DFT results

zinc-blende MgSe in F-43m, #216, (110) in-plane biaxial strain of -0.75% / r2SCAN / calculated band gap 3.3 eV [experiment: unstrained MgSe (zinc blende, F-43m): band gap 4.05 eV (300 K)]
CaAgZnAl2 in Imm2 / BEEF-vdW / calculated band gap 0.0 eV
LaCuNiP2 in I-4m2 / PBEsol / calculated band gap 0.0 eV
NiAg2Sn2 in P-6m2 / HSE12 / calculated band gap 0.0 eV